When a Ga atom (bonded to 4 O; 3.08 Å from the defect) at an O vacancy holding one H (charge +1; as H on metal; the missing O was bonded to 1 In and 2 Zn; nearest metals Zn at 1.8 Å, In at 2.2 Å, Zn at 2.9 Å, Ga at 3.1 Å and Ga at 3.2 Å) in InGaZnO$_{4}$ in a low-density amorphous state at 5.24 g/cm³ is calculated with DFT (r2SCAN) (remark: not checked against measurements; a learned potential made the glass; without the cell's charged background, about 0.2 eV higher per unit of positive charge; with the core hole its sign may differ), the initial-state Ga 1s core-level binding energy shift relative to the Ga average in the defect-free film is 0.34 eV and the change in the atom's initial-state Ga 1s binding energy on introducing the defect is 0.24 eV.